DFT results

DFT-r2SCAN predicts that cubic Fe-Ru compound FeRu (space group Pm-3m) has a density of states within about 0.4 eV of the Fermi level of 0.930 states/eV per atom and a largest spin moment on one atom of 2.920 μB.
PBEsol+D3 gives monoclinic indium gallium antimonide (In5GaSb6) (space group C2/m) ([010]–[001] shear strain: +2.4%) (remark: doubtful) a density of states within about 0.4 eV of the Fermi level of 0.542 states/eV per atom.